Simulation summary

| Compound | Method | Remark | Cross-layer diffusion barrier starting at the landing site [eV] |
|---|---|---|---|
| one Ga atom on a free-standing octahedral (1T) PtSe2 monolayer missing one Se atom from the upper face and a nearest Se atom from the lower face | HSE06+rVV10 on r2SCAN+rVV10 geometries | not checked against measurements; leaving the opening costs more | 1.02 |